Simulation summary

We ran HSE06 hybrid DFT on the (110) facet of TlPS₃ [Immm, #71] (t_film = 20.5 Å) and found that its surface energy per unit area is 0.03 J/m^2.

When a two-dimensional (2D) nanosheet of TeSe₂ [R3̄m, #166] (5L) is calculated with PET-OMat-S+D3(BJ) (machine-learned potential), the cleavage energy is 0.33 J/m^2.

When an iron-for-cobalt substitution (Fe_Co) in CaCo₂SiP [I4mm, #107] (1 out of 10) is calculated with DFT-LDA, the D(E) averaged from about 0.4 eV below to about 0.4 eV above EF is 0.612 states/eV per atom.

When a (110)-cut slab of La₄Sc (around 8 Å thick, {100} surface in the parent cubic setting) is calculated with vdW-DF-cx, the work function Φ is 2.15 eV.

When A15 V₃Ir is calculated with BLYP, the D(E) averaged from about 0.4 eV below to about 0.4 eV above EF is 0.865 states/eV per atom.

When Y6Ge2Se3S [P-1] is calculated with vdW-DF-C09, the D(E) averaged from about 0.4 eV below to about 0.4 eV above EF is 0.293 states/eV per atom.

We ran GW (G0W0 from r2SCAN) on a sheet of WMoSe2Te2 [Cm] (2 layers) and found that its computed lowest direct bandgap is 1.667 eV.

We ran r2SCAN+SOC on the (001) facet of BeTl₂GeTe₄ [I4̄2m, #121] (t_film = 6.5 Å) (remark: doubtful: it includes the strain energy of another functional's geometry) and found that its surface energy per unit area is 0.49 J/m^2.

When the (101̄0) facet of Ca₃AuSn₃Ge₂ [P6̄2m, #189] (t_film = 19.6 Å) is calculated with HISS (remark: doubtful: it includes the strain energy of another functional's geometry), the surface energy per unit area is 0.54 J/m^2.

When a neutral palladium vacancy defect (Vac_Pd) in Mg₃Pd [P6₃cm, #185] (24-atom supercell) is calculated with r2SCAN meta-GGA, the mean radial shift ⟨Δr⟩ of the defect's first neighbours (negative if inward) is 0.036 Å and the largest displacement magnitude among host-lattice atoms is 0.196 Å.

When a neutral tantalum vacancy defect (Vac_Ta) (site 2 of 4) in ordered Ta₁.₆Nb₀.₄C [P1̄, #2] (pure-element reservoirs, 30-atom supercell) is calculated with HSE06 hybrid DFT (remark: doubtful: it includes the strain energy of another functional's geometry), the defect formation enthalpy ΔHf is 5.95 eV.

We ran HISS+SOC on the (11-20) surface of BaPdP [P63/mmc] (6.2 Å film) and found that its D(E) averaged from about 0.2 eV below to about 0.2 eV above EF is 0.451 states/eV per atom.